Computed values

compound, space group, method, theoretical VBM–CBM gap [eV], experiment
GeSi2, R-3, HSE06+D3, 0.90, -
titanium(III) oxide, Cc, r²SCAN+U, 1.07, "Ti2O3 (corundum): band gap 0.1 eV (approximate, low-temperature semiconducting phase)"